Calculated properties

| Crystal | Space group | Case | Functional | Remark | Result |
|---|---|---|---|---|---|
| Cs4SSe | R-3m | Te substituting for S, 1 in 4 | LDA | - | calculated widest gap near the Fermi level 1.533 eV; calculated gap between filled and empty levels 1.533 eV |
| Mo2S2SeTe | R3m | neutral tellurium on the selenium site, 24-atom cell | r²SCAN+rVV10 | - | mean outward shift of the defect site's first shell of neighbours 0.048 Å; largest shift of a host atom 0.053 Å |
| Nb2C | P-3m1 | silicon at the carbon position, 1 in 9 | AM05 | - | density of states within about 0.4 eV of the Fermi level 0.549 states/eV per atom |
| Hg | P63/mmc | (0001) surface, 13.3 Å film | r2SCAN | doubtful: it includes the strain energy of another functional's geometry | surface energy 0.21 J/m2 |
| InB4Sb5 | Cm | neutral boron vacancy (site 2 of 2), 30-atom cell | HISS | - | density of states within about 0.4 eV of the Fermi level 0.168 states/eV per atom |
| MgSc2N | P63/mmc | (10-10) surface, 5.5 Å film | r2SCAN | - | calculated band gap 0.00 eV |
| La2Ni4GeSi3 | P-4m2 | neutral silicon vacancy (4-fold site), 30-atom cell, from the pure elements | r²SCAN+rVV10 | - | formation energy 2.09 eV |
| In2B2PAs3 | Cm | - | PBEsol | - | volume 19.3 Å³/atom |